Simulation summary

Task: estimate the LDA result for TiC/HfO2 (1.8 nm)/SiO2 (0.7 nm) gate stack with 3 vacancies in the oxygen plane, 4 vacancies in the contact plane and 1 O in the second plane.
Answer: threshold voltage 0.880 V, log10(JG) -9.30 A/cm², channel sheet carrier density 0.000805 10¹²/cm², effective WF 5.08 eV and work per unit area to separate the interface into two free surfaces 9.76 J m⁻²

Task: estimate the r2SCAN result for TiN/HfO2 (1.8 nm)/SiO2 (0.7 nm) gate stack with 3 vacancies in the oxygen plane, 4 vacancies in the contact plane and 1 C in the second plane.
Answer: threshold voltage -0.326 V, log10(JG) -1.26 A/cm² and effective WF 3.88 eV